DFT results

According to r2SCAN, interstitial Re in WC [P-6m2] has a Bader charge of Re of -0.10 e, a magnetic moment of Re of 0 μB, a relaxation volume of 20.2 Å³, a shortest Re-C distance of 2.11 Å and a shortest Re-W distance of 2.34 Å.

According to r2SCAN, a Re substitutional on Pt in PtAl2 [Fm-3m, no. 225] has a Bader charge of Re of -4.62 e, a magnetic moment of Re of 0 μB, a relaxation volume of 1.7 Å³ and a shortest Re-Al distance of 2.53 Å.

At the r2SCAN level, one added atom of rhenium in WN [Pm-3m, no. 221] (on a W site, having kicked out the W atom) shows a Bader charge of Re of 0.90 e, a magnetic moment of Re of 0 μB, a relaxation volume of 8.0 Å³ and a shortest Re-N distance of 2.05 Å.

At the r2SCAN level, Re migration by the vacancy mechanism in Ti2AlN [P63/mmc] (on Al's site, paired with a vacancy of Al) shows a Bader charge of Re (in the lowest state) of -2.86 e, a magnetic moment of Re (in the lowest state) of 0.01 μB, a relaxation volume (in the lowest state) of -2.4 Å³, a shortest Re-Ti distance (in the lowest state) of 2.79 Å and a shortest Re-Al distance (in the lowest state) of 2.90 Å.

At the r2SCAN level, interstitial Re diffusion in TaC [Fm-3m, no. 225] shows a Bader charge of Re (at the transition state) of 0.36 e, a magnetic moment of Re (at the transition state) of 0 μB, a relaxation volume (at the transition state) of 25.8 Å³, a shortest Re-C distance (at the transition state) of 1.94 Å and a shortest Re-Ta distance (at the transition state) of 2.18 Å.

According to r2SCAN, vacancy-assisted Re migration in Ru2Al3 [I4/mmm, no. 139] (substitutional on the Al site, paired with V_Al) has a Bader charge of Re (in the lowest state) of 0.21 e, a magnetic moment of Re (in the lowest state) of 0 μB, a relaxation volume (in the lowest state) of -4.7 Å³, a shortest Re-Ru distance (in the lowest state) of 2.54 Å and a shortest Re-Al distance (in the lowest state) of 2.92 Å.

At the r2SCAN level, an interstitial Re atom in NbSi2 [P6222, no. 180] shows a Bader charge of Re of -2.30 e, a magnetic moment of Re of 0 μB, a relaxation volume of 24.2 Å³, a shortest Re-Si distance of 2.25 Å and a shortest Re-Nb distance of 2.62 Å.

According to r2SCAN, interstitial Re diffusion in ZrN [Fm-3m, no. 225] has a Bader charge of Re (at the transition state) of -0.27 e, a magnetic moment of Re (at the transition state) of 0 μB, a relaxation volume (at the transition state) of 27.5 Å³, a shortest Re-N distance (at the transition state) of 2.04 Å and a shortest Re-Zr distance (at the transition state) of 2.26 Å.